First-principles data

r2SCAN+rVV10 run on tetragonal Ba1 P2 V2 in I4/mmm, Mo atom occupying a vanadium lattice site (Mo_V), site fraction 1/10 finished: electronic DOS in a window of about ±0.4 eV centered on the Fermi energy = 0.594 states/eV per atom
HSE06 run on monoclinic ordered Mg0.5Hg0.5S in Cm, (010) slab, slab thickness = 6.2 Å finished: E_vac − E_VBM = 6.5 eV
vdW-DF-cx run on trigonal Co1 Cu2 Ni2 in P-3m1 finished: electronic DOS in a window of about ±0.2 eV centered on the Fermi energy = 0.967 states/eV per atom, spin polarisation of the electronic states near the Fermi level = -63.89 %, largest on-site spin moment = 1.656 Bohr magnetons
TM run on orthorhombic Ag6 Ir2 Ru1 in Immm (remark: doubtful: it includes the strain energy of another functional's geometry) finished: enthalpy of formation = 0.5 eV atom⁻¹
MACE-MPA-0 (machine-learned potential) run on monoclinic C2 Cu1 Sc2 in C2/m finished: enthalpy of formation = -0.2 eV atom⁻¹
PET-OMat-S (machine-learned potential) run on tetragonal Pt5 Zn1 in P4/mmm finished: VRH shear modulus G = 56.04 GPa, VRH-averaged elastic modulus E = 154.9 GPa, elastic constant C11 = 326.4 GPa, elastic constant C12 = 134.9 GPa, elastic constant C13 = 195.5 GPa, elastic constant C33 = 258.7 GPa
TM run on Os4Si3Ge in R3 finished: harmonic mean of the directional hole effective masses = 1.187 m0, median energy of optical transitions = 2.692 eV, ΔH_mix relative to OsGe (P213) and OsSi (P213) = 10.99 meV/atom
LDA run on TiNbVIr in F-43m, (110) surface, 8.7 Å film (remark: doubtful: it includes the strain energy of another functional's geometry) finished: surface energy = 3.0 J m-2
PBEsol run on HfTiNbPd in P4mm finished: lowest optical-branch frequency at the BZ center (negative for an imaginary mode) = 115.8 cm-1
r2SCAN run on HfZr2NbZn8 in Cm finished: lattice constant a = 8.878 Å, b lattice parameter = 5.126 Å, c-axis length = 8.914 Å
rev-vdW-DF2 run on trigonal N1 Ta1 V1 in P3m1, Mo atom occupying a Ta lattice site (Mo_Ta), site fraction 1/9 finished: electronic DOS in a window of about ±0.4 eV centered on the Fermi energy = 0.558 states/eV per atom
HSE06 run on rhombohedral Al6 As3 In1 P4 in R3m, neutral As vacancy defect (Vac_As) (site 3 of 3), 42-atom supercell, elemental reference states (remark: doubtful: it includes the strain energy of another functional's geometry) finished: energy of formation = 4.5 eV
HSE12s run on LaY4Al2 in R-3m, (11-20) surface, 8.0 Å film finished: work function = 3.4 eV
r2SCAN run on tetragonal C1 O1 Ti2 in I4_1/amd, (110) slab, slab thickness = 7.5 Å finished: electronic DOS in a window of about ±0.2 eV centered on the Fermi energy = 0.448 states/eV per atom
MACE-MPA-0 (machine-learned potential) run on monoclinic MoBr4 (molybdenum tetrabromide) in C2/m, neutral Mo vacancy defect (Vac_Mo), Mo-rich environment, 30 atoms per supercell (remark: doubtful: it includes the strain energy of another functional's geometry) finished: energy of formation = 3.1 eV
r2SCAN+rVV10 run on trigonal At1 La1 Ni1 O6 in P312, neutral interstitial H atom (H_i), 27-atom supercell, elemental reference states finished: energy of formation = 2.2 eV
PET-OMat-S (machine-learned potential) run on thortveitite-type Sc2Ge2O7 in C2/m, Bi substituting for Ge, 1 in 6 finished: energy of substitution = 3.9 eV
mBEEF run on orthorhombic SrLu2O4 (strontium lutetium oxide) in Cmcm, In atom occupying a Sr lattice site (In_Sr), site fraction 1/4 finished: net spin magnetization integrated over the cell = 0.999 Bohr magnetons, largest on-site spin moment = 0.426 Bohr magnetons
r2SCAN run on trigonal In4 N1 P3 in P3m1, (11-20) slab, slab thickness = 4.0 Å finished: avg. NN distance r_NN = 2.325 Å, extent of the slab's atomic coordinates along the surface normal = 2.818 Å, minimum atomic pair distance r_min = 2.053 Å
PBEsol+DMFT run on tetragonal Co1 Ir2 Zn1 in P4mm, (110) slab, slab thickness = 5.7 Å finished: calculated energy band gap = 0.0 eV
r2SCAN run on orthorhombic Al4 Cu1 Ni2 Pt1 in Pmmm finished: lattice constant a = 2.946 Å, b lattice parameter = 5.834 Å, c-axis length = 5.914 Å
r2SCAN run on Mg2Cd3S3Se2 in Imm2 finished: calculated widest DOS gap near the Fermi level E_F = 1.886 eV, calculated occupied-unoccupied gap = 1.886 eV
LDA run on monoclinic Cs1 Li1 Pb1 Se2 in C2/m, (110) slab, slab thickness = 8.6 Å (remark: doubtful: it includes the strain energy of another functional's geometry) finished: surface energy = 0.3 J m-2
r2SCAN run on trigonal Ge1 Pt2 in P31m, W atom occupying a Pt lattice site (W_Pt) (11-fold site), site fraction 1/18 finished: electronic DOS in a window of about ±0.4 eV centered on the Fermi energy = 0.312 states/eV per atom
vdW-DF2 run on Ga2 Mn2 Sn1, (0001) thin film, ~15 Å thick, indexed on the ordered crystal's axes finished: net spin moment = 0.9 μB per atom
HSE06 run on cubic Ca1 In1 Mg1 Sc1 in F-43m, Y atom occupying a Sc lattice site (Y_Sc), site fraction 1/8 finished: energy of substitution = -0.3 eV
HSE06 run on Ca2Pd in P31m, Zn substituting for Pd (site 2 of 2), 1 in 9 finished: electronic DOS in a window of about ±0.4 eV centered on the Fermi energy = 0.446 states/eV per atom
PBEsol run on tetragonal Sb3 Sc2 Y1 in I4/mmm finished: electronic DOS in a window of about ±0.2 eV centered on the Fermi energy = 0.178 states/eV per atom, VRH shear modulus G = 37.30 GPa, VRH-averaged elastic modulus E = 94.87 GPa, elastic constant C11 = 115.3 GPa, elastic constant C12 = 69.95 GPa, elastic constant C13 = 20.99 GPa
v2-sregTM run on CoSeS in P213 finished: electronic DOS in a window of about ±0.4 eV centered on the Fermi energy = 0.777 states/eV per atom
HSE06 run on orthorhombic Pd1 V4 in Fmmm, (100) slab, slab thickness = 10.7 Å (remark: doubtful: it includes the strain energy of another functional's geometry) finished: surface energy = 2.5 J m-2
PBEsol run on monoclinic Al1 As1 Ga2 Se3 in Cm, (010) slab, slab thickness = 5.8 Å (remark: doubtful: the cell's symmetry or starting geometry may have kept it from a lower structure) finished: surface energy = 0.6 J m-2
HSE06 run on trigonal Cd1 S2 Se4 Zn5 in P3m1 finished: calculated widest DOS gap near the Fermi level E_F = 2.330 eV, calculated occupied-unoccupied gap = 2.330 eV